Simulation summary

According to r²SCAN, hexagonal Y₃NiGa₂Al₃ (#189) has an average volume of yttrium atoms by Bader partitioning of 15.9 Å^3, an average volume of nickel atoms by Bader partitioning of 23.9 Å^3, an average volume of gallium atoms by Bader partitioning of 28.1 Å^3 and an average volume of aluminum atoms by Bader partitioning of 15.7 Å^3.

At the r²SCAN level, tetragonal Ba₂LaIrO₆ (#84) shows an average volume of barium atoms by Bader partitioning of 23.7 Å^3, an average volume of lanthanum atoms by Bader partitioning of 17.3 Å^3, an average volume of iridium atoms by Bader partitioning of 11.1 Å^3 and an average volume of oxygen atoms by Bader partitioning of 13.6 Å^3.

According to r²SCAN, tetragonal La₂Sc₂Si₂C (#139) has an average volume of lanthanum atoms by Bader partitioning of 24.9 Å^3, an average volume of scandium atoms by Bader partitioning of 10.9 Å^3, an average volume of silicon atoms by Bader partitioning of 36.1 Å^3 and an average volume of carbon atoms by Bader partitioning of 16.4 Å^3.

According to r²SCAN+rVV10, monoclinic Rb₃CrPu₂Te₆ (#12) has an average volume of rubidium atoms by Bader partitioning of 30.0 Å^3, an average volume of chromium atoms by Bader partitioning of 13.5 Å^3, an average volume of plutonium atoms by Bader partitioning of 23.6 Å^3 and an average volume of tellurium atoms by Bader partitioning of 47.0 Å^3.

According to r²SCAN+U+rVV10, triclinic Tl₂InVBr₆ (#2) has an average volume of thallium atoms by Bader partitioning of 34.0 Å^3, an average volume of indium atoms by Bader partitioning of 28.9 Å^3, an average volume of vanadium atoms by Bader partitioning of 10.3 Å^3 and an average volume of bromine atoms by Bader partitioning of 35.4 Å^3.

At the r²SCAN level, tetragonal La₂Pt₄GaSn₃ (#115) shows an average volume of lanthanum atoms by Bader partitioning of 22.6 Å^3, an average volume of platinum atoms by Bader partitioning of 25.3 Å^3, an average volume of gallium atoms by Bader partitioning of 15.6 Å^3 and an average volume of tin atoms by Bader partitioning of 19.3 Å^3.

At the r²SCAN level, orthorhombic LaPdGe₂ (#71) shows an average volume of lanthanum atoms by Bader partitioning of 21.8 Å^3, an average volume of palladium atoms by Bader partitioning of 20.3 Å^3 and an average volume of germanium atoms by Bader partitioning of 20.9 Å^3.

At the r²SCAN level, CrCoP2 (P21/m) shows an average volume of chromium atoms by Bader partitioning of 9.8 Å^3, an average volume of cobalt atoms by Bader partitioning of 9.8 Å^3 and an average volume of phosphorus atoms by Bader partitioning of 16.1 Å^3.

At the r²SCAN level, monoclinic K₂MgHfS₄ (#10) shows an average volume of potassium atoms by Bader partitioning of 20.3 Å^3, an average volume of magnesium atoms by Bader partitioning of 5.9 Å^3, an average volume of hafnium atoms by Bader partitioning of 12.5 Å^3 and an average volume of sulfur atoms by Bader partitioning of 31.0 Å^3.

According to r²SCAN, rhombohedral Fr₂NaGaF₆ (#166) has an average volume of francium atoms by Bader partitioning of 36.0 Å^3, an average volume of sodium atoms by Bader partitioning of 8.3 Å^3, an average volume of gallium atoms by Bader partitioning of 6.5 Å^3 and an average volume of fluorine atoms by Bader partitioning of 14.9 Å^3.

According to r²SCAN, Ba2Cu6P5 (I4/mmm) has an average volume of barium atoms by Bader partitioning of 25.2 Å^3, an average volume of copper atoms by Bader partitioning of 12.6 Å^3 and an average volume of phosphorus atoms by Bader partitioning of 21.6 Å^3.

At the r²SCAN level, tetragonal LaAg₂GeSi (#107) shows an average volume of lanthanum atoms by Bader partitioning of 22.3 Å^3, an average volume of silver atoms by Bader partitioning of 19.7 Å^3, an average volume of germanium atoms by Bader partitioning of 21.3 Å^3 and an average volume of silicon atoms by Bader partitioning of 18.6 Å^3.

According to r²SCAN, inverse perovskite Sc₃InC has an average volume of scandium atoms by Bader partitioning of 11.8 Å^3, an average volume of indium atoms by Bader partitioning of 40.1 Å^3 and an average volume of carbon atoms by Bader partitioning of 18.1 Å^3.

At the r²SCAN level, monoclinic NiAl (#12) shows an average volume of nickel atoms by Bader partitioning of 17.8 Å^3 and an average volume of aluminum atoms by Bader partitioning of 6.1 Å^3.

According to r²SCAN, monoclinic MgAu₈Al₂ (#12) has an average volume of magnesium atoms by Bader partitioning of 5.6 Å^3, an average volume of gold atoms by Bader partitioning of 20.9 Å^3 and an average volume of aluminum atoms by Bader partitioning of 6.5 Å^3.

At the r²SCAN+rVV10 level, orthorhombic Rb₃PbCl₅ (#62) shows an average volume of rubidium atoms by Bader partitioning of 27.3 Å^3, an average volume of lead atoms by Bader partitioning of 24.4 Å^3 and an average volume of chlorine atoms by Bader partitioning of 33.6 Å^3.

At the r²SCAN level, La(SeO3)2 (C2/c) shows an average volume of lanthanum atoms by Bader partitioning of 18.4 Å^3, an average volume of selenium atoms by Bader partitioning of 14.3 Å^3 and an average volume of oxygen atoms by Bader partitioning of 14.9 Å^3.

At the r²SCAN+rVV10 level, triclinic C₉H₁₆N₂O₃ (#2) shows an average volume of carbon atoms by Bader partitioning of 8.5 Å^3, an average volume of hydrogen atoms by Bader partitioning of 5.6 Å^3, an average volume of oxygen atoms by Bader partitioning of 16.7 Å^3 and an average volume of nitrogen atoms by Bader partitioning of 10.9 Å^3.

According to r²SCAN+rVV10, rhombohedral ordered In₀.₅Ga₂.₅As₂ (#160) has an average volume of indium atoms by Bader partitioning of 30.4 Å^3, an average volume of gallium atoms by Bader partitioning of 18.4 Å^3 and an average volume of arsenic atoms by Bader partitioning of 28.3 Å^3.

At the r²SCAN level, tetragonal Mg₅In₄ (#139) shows an average volume of magnesium atoms by Bader partitioning of 12.2 Å^3 and an average volume of indium atoms by Bader partitioning of 36.6 Å^3.

At the r²SCAN level, Pt3B2 (R-3c) shows an average volume of platinum atoms by Bader partitioning of 16.4 Å^3 and an average volume of boron atoms by Bader partitioning of 6.2 Å^3.

At the r²SCAN level, Na4SeO5 (P-1) shows an average volume of sodium atoms by Bader partitioning of 8.2 Å^3, an average volume of selenium atoms by Bader partitioning of 7.9 Å^3 and an average volume of oxygen atoms by Bader partitioning of 16.0 Å^3.

At the r²SCAN level, orthorhombic LaBiGeO₅ (#61) shows an average volume of lanthanum atoms by Bader partitioning of 18.3 Å^3, an average volume of bismuth atoms by Bader partitioning of 21.3 Å^3, an average volume of germanium atoms by Bader partitioning of 8.1 Å^3 and an average volume of oxygen atoms by Bader partitioning of 15.3 Å^3.

According to r²SCAN, cubic ScTaRu₂ (#225) has an average volume of scandium atoms by Bader partitioning of 9.3 Å^3, an average volume of tantalum atoms by Bader partitioning of 14.4 Å^3 and an average volume of ruthenium atoms by Bader partitioning of 19.9 Å^3.

At the r²SCAN+rVV10 level, Bi2AlTe2BrCl4 (C2/c) shows an average volume of bismuth atoms by Bader partitioning of 26.4 Å^3, an average volume of aluminum atoms by Bader partitioning of 4.5 Å^3, an average volume of tellurium atoms by Bader partitioning of 38.6 Å^3, an average volume of bromine atoms by Bader partitioning of 31.9 Å^3 and an average volume of chlorine atoms by Bader partitioning of 32.9 Å^3.

According to r²SCAN, rhombohedral La₂Pd₆As (#166) has an average volume of lanthanum atoms by Bader partitioning of 20.4 Å^3, an average volume of palladium atoms by Bader partitioning of 18.9 Å^3 and an average volume of arsenic atoms by Bader partitioning of 17.6 Å^3.

According to r²SCAN, rhombohedral ZrPd₁₂Au₆ (#148) has an average volume of zirconium atoms by Bader partitioning of 12.2 Å^3, an average volume of palladium atoms by Bader partitioning of 15.6 Å^3 and an average volume of gold atoms by Bader partitioning of 17.3 Å^3.

At the r²SCAN level, tetragonal Pd₃PtS₄ (#84) shows an average volume of palladium atoms by Bader partitioning of 17.0 Å^3, an average volume of platinum atoms by Bader partitioning of 19.3 Å^3 and an average volume of sulfur atoms by Bader partitioning of 17.1 Å^3.

According to r²SCAN, monoclinic Ca₂PdAg (#11) has an average volume of calcium atoms by Bader partitioning of 15.4 Å^3, an average volume of palladium atoms by Bader partitioning of 35.2 Å^3 and an average volume of silver atoms by Bader partitioning of 33.7 Å^3.

According to r²SCAN, tetragonal Ni₄Sb (#87) has an average volume of nickel atoms by Bader partitioning of 11.1 Å^3 and an average volume of antimony atoms by Bader partitioning of 16.1 Å^3.

According to r²SCAN, orthorhombic Ba₂AlSn₂ (#72) has an average volume of barium atoms by Bader partitioning of 32.7 Å^3, an average volume of aluminum atoms by Bader partitioning of 15.9 Å^3 and an average volume of tin atoms by Bader partitioning of 53.1 Å^3.

At the r²SCAN level, monoclinic CrMnB (#15) shows an average volume of chromium atoms by Bader partitioning of 9.6 Å^3, an average volume of manganese atoms by Bader partitioning of 10.1 Å^3 and an average volume of boron atoms by Bader partitioning of 8.7 Å^3.